First-principles data

rutile (TiO2), Mg_Ti–H_i pair, charge 0, spin 1/2, about C1 symmetry, nucleus: Ti with 6 O at 1.84 to 2.09 Å, 2.09 Å from the atom with the most spin by HSE06 hybrid DFT (remark: this charge is never the stable one) => principal ⁴⁷Ti hyperfine value (smallest in size) 3.15 MHz, principal ⁴⁷Ti hyperfine value (middle in size) 3.52 MHz, principal ⁴⁷Ti hyperfine value (largest in size) 3.82 MHz, core-polarization part of the isotropic ⁴⁷Ti hyperfine coupling -0.95 MHz